DFT (r2SCAN) gives tetragonal WNbCo6 (space group P4/mmm) a formation enthalpy of 0.06 eV/atom.

DFT (PBE) predicts that cubic ReAg (space group Pm-3m) has a formation enthalpy of 1.22 eV/atom.

DFT (PBEsol) gives cubic LiAg2Bi (space group Fm-3m) a formation enthalpy of -0.13 eV/atom.

BLYP gives monoclinic ordered Sn0.25Ge0.75Se (space group Cm) (remark: doubtful: it includes the strain energy of another functional's geometry) a formation enthalpy of -0.16 eV/atom.

DFT (PBE) predicts that rhombohedral PtNiCu2 (space group R-3m) (remark: doubtful: it includes the strain energy of another functional's geometry) has a formation enthalpy of 0.00 eV/atom.

DFT (PBEsol) predicts that TaWMoN3 (space group P3m1) (remark: doubtful: it includes the strain energy of another functional's geometry) has a formation enthalpy of -0.68 eV/atom.

PET-OMat-S (machine-learned potential) gives Al3B5N8 (space group P3m1) (remark: doubtful: it includes the strain energy of another functional's geometry) a formation enthalpy of -0.59 eV/atom.

MACE-MPA-0 (machine-learned potential) predicts that an ultrathin sheet of ordered TiS1.5Se0.5 has a formation enthalpy of -1.25 eV/atom.

optB88-vdW gives orthorhombic TiMoB3 (space group Cmcm) (remark: doubtful: it includes the strain energy of another functional's geometry) a formation enthalpy of -0.60 eV/atom.

MACE-MPA-0+D3(BJ) (machine-learned potential) predicts that trigonal In3GaSe3S (space group P3m1) has a formation enthalpy of -0.53 eV/atom.

rev-vdW-DF2 predicts that tetragonal ZnSnS2 (space group P4mm) has a formation enthalpy of -0.40 eV/atom.

DFT (PBE) gives Mg3SSe2 (space group I-4m2) a formation enthalpy of -1.24 eV/atom.

revPBE gives an ultrathin sheet of ZrVSb2Cl2 (remark: doubtful: it includes the strain energy of another functional's geometry) a formation enthalpy of -0.60 eV/atom.

DFT (PBEsol) gives tetragonal GaNbO4 (space group I-4m2) a formation enthalpy of -2.33 eV/atom.

MACE-MPA-0 (machine-learned potential) gives orthorhombic Cd2SnCuO4 (space group Pmm2) a formation enthalpy of -1.01 eV/atom.

PBE+U gives monoclinic Au2MnSiO4 (space group Pc) a formation enthalpy of -1.68 eV/atom.

DFT (PBE) predicts that tetragonal Mg2CrIr5C2 (space group P4/mbm) has a formation enthalpy of 0.09 eV/atom.

DFT (LDA) predicts that tetragonal WO3 (space group P4/nmm) (remark: doubtful: it includes the strain energy of another functional's geometry) has a formation enthalpy of -2.49 eV/atom. Experiment gives WO3 (P21/c) a formation enthalpy of -201.45 kcal/mol (298 K, yellow form).

DFT (r2SCAN) gives orthorhombic PtInSn (space group Pmmn) (remark: doubtful: it includes the strain energy of another functional's geometry) a formation enthalpy of -0.56 eV/atom.

LAK gives hexagonal TiB2 a formation enthalpy of -1.07 eV/atom. Experimentally, it has a formation enthalpy of -324.1 kJ/mol (hexagonal).

DFT (PBE) predicts that cubic CoPt (space group Pm-3m) has a formation enthalpy of 0.10 eV/atom. Experimentally, CoPt (P4/mmm) has a formation enthalpy of -26.8 kJ/mol, or -0.139 eV/atom (ordered).

DFT (r2SCAN) gives tetragonal ZrO2 a formation enthalpy of -3.72 eV/atom. Experimentally, ZrO2 (monoclinic, P21/c) has a formation enthalpy of -1101 kJ/mol.

MS2 predicts that CdAl2Se2Te2 (space group Ama2) (C2 order with 50% unlike pairs) (remark: doubtful: it includes the strain energy of another functional's geometry) has a formation enthalpy of -0.62 eV/atom.

DFT (PBEsol) predicts that rhombohedral Ag3Co3Sn2 (space group R-3m) (remark: doubtful: it includes the strain energy of another functional's geometry) has a formation enthalpy of 0.20 eV/atom.